Calculated properties

Calculations on the reaction O-H* + RuCpEt(CO)2 → O-Ru(C5H5)(CO)2* + C2H6 (RuCpEt(CO)2 = dicarbonyl(cyclopentadienyl)(ethyl)ruthenium) at a full inhibitor layer of acetic acid (bound by AcOH + OH* → C2H3O2* + H2O; 0.7 per nm²) on methylated amorphous SiO2 as a model for SiOCH, with 2.8 Si–CH3 nm⁻² and 1.4 OH nm⁻² (surface cell area 1.45 nm²) with r2SCAN+rVV10 (remark: one patch of a glass that a learned potential made; the slab may have a lower form) yield a Bader charge of the reacting O atom at the transition state of -1.57 e, a Bader charge of the reacting H atom at the transition state of 0.24 e, a Bader charge of the reacting Ru atom at the transition state of 0.93 e and a Bader charge of the reacting C atom at the transition state of -0.20 e.